DFT results

crystal; case; method; remark; relaxation volume [Å³]; slope of the formation energy with tensile biaxial strain in the (001) plane [meV/%]; slope of the formation energy with tensile strain under uniaxial stress along [100] [meV/%]
θ-CuAl2; Cu-site Ti (Ti_{Cu}); r2SCAN; not checked against measurements; 11.5; -104; -33